Simulation summary

compound & system & method & remark & result \\
\hline
Si_ad on Al3Sc(111) (mixed Al/Sc termination) & 1.1 Si atoms/nm², most stable site & rev-vdW-DF2 & - & Si height above the topmost atoms of the clean surface 1.06 Å; shortest Si–Al distance 2.45 Å; AIM atomic charge q_Si -1.58 e \\
Si_Zr in ZrSi2(021) (Si termination, depth 4.6 Å) & axes c < a < b & rev-vdW-DF2 & metastable, as a structure with a displaced host atom lies lower & Si height above the topmost atoms of the clean surface -3.96 Å; off-center displacement of Si 0.76 Å; Si-to-nearest-Si distance 2.49 Å; AIM atomic charge q_Si 0.00 e; max. host atom displacement 0.35 Å \\
Si in place of one Rh atom 0.7 Å below the stepped Rh(211) surface & - & rev-vdW-DF2 & - & Si height above the topmost atoms of the clean surface -0.84 Å; off-center displacement of Si 0.13 Å; shortest Si–Rh distance 2.53 Å; AIM atomic charge q_Si 0.67 e; max. host atom displacement 0.17 Å \\
Si_Ta defect at a depth of 3.7 Å in N-terminated ε-TaN(10-11) & - & rev-vdW-DF2 & metastable, as a structure with a displaced host atom lies lower & Si height above the topmost atoms of the clean surface -3.79 Å; off-center displacement of Si 0.63 Å; shortest Si–N distance 1.87 Å; AIM atomic charge q_Si 2.18 e; max. host atom displacement 0.16 Å \\
Si in place of one Al atom 4.0 Å below the Al-terminated Al3Ta(110) surface & - & rev-vdW-DF2 & - & Si height above the topmost atoms of the clean surface -3.99 Å; off-center displacement of Si 0.02 Å; shortest Si–Ta distance 2.61 Å; shortest Si–Al distance 2.88 Å; AIM atomic charge q_Si -0.96 e; max. host atom displacement 0.12 Å \\
silicon replacing one host atom in the outermost plane of the copper (111) surface & - & rev-vdW-DF2 & - & Si height above the topmost atoms of the clean surface 0.04 Å; off-center displacement of Si 0.04 Å; shortest Si–Cu distance 2.53 Å; AIM atomic charge q_Si 0.04 e; max. host atom displacement 0.03 Å \\
Si in place of one Ni atom 1.6 Å below the Ni/Si-terminated NiSi(010) surface & axes b < a < c & rev-vdW-DF2 & metastable, as a structure with a displaced host atom lies lower & Si height above the topmost atoms of the clean surface -1.21 Å; off-center displacement of Si 0.45 Å; Si-to-nearest-Si distance 2.39 Å; shortest Si–Ni distance 2.40 Å; AIM atomic charge q_Si 0.08 e; max. host atom displacement 0.54 Å \\
silicon replacing one host atom in the outermost plane of the molybdenum (100) surface & - & rev-vdW-DF2 & - & Si height above the topmost atoms of the clean surface -0.09 Å; off-center displacement of Si 0.24 Å; shortest Si–Mo distance 2.63 Å; AIM atomic charge q_Si -0.49 e; max. host atom displacement 0.24 Å \\
substitutional Si impurity at a lattice site 2.2 Å beneath the (110) surface of W & - & rev-vdW-DF2 & - & Si height above the topmost atoms of the clean surface -2.19 Å; off-center displacement of Si 0.02 Å; shortest Si–W distance 2.69 Å; AIM atomic charge q_Si -0.22 e; max. host atom displacement 0.08 Å \\
Si_Ti point defect 1.3 Å beneath the Al-terminated (110) surface of γ-TiAl & indices of the four-atom cell & rev-vdW-DF2 & - & Si height above the topmost atoms of the clean surface -1.10 Å; off-center displacement of Si 0.21 Å; shortest Si–Ti distance 2.66 Å; shortest Si–Al distance 2.71 Å; AIM atomic charge q_Si -1.46 e; max. host atom displacement 0.18 Å \\
Si-substituted RuAl(110) (one Al replaced in the terminating Al/Ru plane) & - & rev-vdW-DF2 & - & Si height above the topmost atoms of the clean surface -0.14 Å; off-center displacement of Si 0.14 Å; shortest Si–Ru distance 2.47 Å; shortest Si–Al distance 2.92 Å; AIM atomic charge q_Si 0.44 e; max. host atom displacement 0.09 Å \\
Si in place of one Ni atom 4.4 Å below the Ni-terminated δ-Ni2Si(100) surface & axes b < a < c & rev-vdW-DF2 & - & Si height above the topmost atoms of the clean surface -4.30 Å; off-center displacement of Si 0.40 Å; shortest Si–Ni distance 2.31 Å; Si-to-nearest-Si distance 2.56 Å; AIM atomic charge q_Si 0.36 e; max. host atom displacement 0.27 Å \\
substitutional Si impurity at a lattice site 1.9 Å beneath the (100) surface of Pd & - & rev-vdW-DF2 & - & Si height above the topmost atoms of the clean surface -1.81 Å; off-center displacement of Si 0.13 Å; shortest Si–Pd distance 2.59 Å; AIM atomic charge q_Si 0.78 e; max. host atom displacement 0.07 Å \\
Si in place of one Rh atom 0.8 Å below the Si-terminated MnP-type RhSi(011) surface & axes b < a < c & rev-vdW-DF2 & metastable, as a structure with a displaced host atom lies lower & Si height above the topmost atoms of the clean surface -0.85 Å; off-center displacement of Si 0.29 Å; Si-to-nearest-Si distance 2.47 Å; shortest Si–Rh distance 2.63 Å; AIM atomic charge q_Si 0.19 e; max. host atom displacement 0.42 Å \\
Si in place of one Ti atom 3.8 Å below the Si/Ti-terminated Ti5Si3(0001) surface & - & rev-vdW-DF2 & - & Si height above the topmost atoms of the clean surface -3.85 Å; off-center displacement of Si 0.01 Å; shortest Si–Ti distance 2.48 Å; Si-to-nearest-Si distance 2.61 Å; AIM atomic charge q_Si -0.34 e; max. host atom displacement 0.14 Å \\
Si substituting for one Rh atom at a depth of 2.3 Å in Al/Rh-terminated RhAl(110) & - & rev-vdW-DF2 & metastable, as a structure with a displaced host atom lies lower & Si height above the topmost atoms of the clean surface -1.68 Å; off-center displacement of Si 0.62 Å; shortest Si–Rh distance 2.45 Å; shortest Si–Al distance 2.61 Å; AIM atomic charge q_Si -0.22 e; max. host atom displacement 0.56 Å \\